DFT results

Formula & Space group & Method & Result \\
\hline
ordered Hf$_{0.5}$Ti$_{1.5}$N & Amm2, no. 38 & r2SCAN & density 7.42 g/cm³; energy above competing phases 30 meV/atom; cohesive energy 6.40 eV/atom; states at Fermi level 0.45 per eV per atom \\
Ni5Te3 & Pmmn & r2SCAN & density 8.60 g/cm³; energy above competing phases 39 meV/atom; cohesive energy 3.87 eV/atom; states at Fermi level 0.71 per eV per atom \\
Zr$_{3}$Ni$_{6}$Be$_{2}$ & Im$\bar{3}$m, no. 229 & r2SCAN & density 7.42 g/cm³; energy above competing phases 7 meV/atom; cohesive energy 5.22 eV/atom; states at Fermi level 0.60 per eV per atom \\
Ba$_{2}$Cu(AsO$_{4}$)$_{2}$ & C2/m, no. 12 & r²SCAN+U & density 4.56 g/cm³; energy above competing phases 3 meV/atom \\